DFT results

Within DD-PBE0 on HSE06 geometries, a zinc-for-aluminum substitution complexed with a fluorine-for-oxygen substitution in alpha-alumina (charge -1, spin 1/2, about C1 symmetry, nucleus: Zn with 3 O at 1.93 to 2.24 Å and 1 F at 2.06 Å, part of the defect and with the most spin) (remark: this charge is never the stable one) is found to have a ⁶⁷Zn quadrupolar coupling constant C_Q of 19.6 MHz and a ∫(ρ↑ − ρ↓) dV over the atom's Voronoi cell of 0.227 electrons.
Within r2SCAN on HSE06 geometries, a zinc-for-hafnium substitution in hafnon (hafnium silicate) (charge -1, spin 1/2, about Cs symmetry, nucleus: Zn with 6 O at 2.06 to 2.26 Å, part of the defect, 2.7 Å from the atom with the most spin) (remark: this charge is never the stable one) is found to have a ⁶⁷Zn quadrupolar coupling constant C_Q of 15.8 MHz and a ∫(ρ↑ − ρ↓) dV over the atom's Voronoi cell of 0.004 electrons.
Within PBEsol on HSE06 geometries, a sodium-for-zinc substitution complexed with a silver-for-zinc substitution in B4 zinc oxide (charge 0, spin 1, about Cs symmetry, nucleus: Zn with 4 O at 1.95 to 2.02 Å, 3.25 Å from the atom with the most spin, mean of 2 alike) is found to have a ⁶⁷Zn quadrupolar coupling constant C_Q of 10.0 MHz and a ∫(ρ↑ − ρ↓) dV over the atom's Voronoi cell of 0.010 electrons.
A zinc-for-aluminum substitution complexed with a silicon-for-aluminum substitution in wurtzite aluminum nitride [#186] (charge +1, spin 1/2, about C1 symmetry, nucleus: Zn with 4 N at 1.95 to 2.22 Å, part of the defect, 2.22 Å from the atom with the most spin) was studied in DD-PBE0 on HSE06 geometries, where its ⁶⁷Zn quadrupolar coupling constant C_Q equals 51.7 MHz and its ∫(ρ↑ − ρ↓) dV over the atom's Voronoi cell equals 0.048 electrons.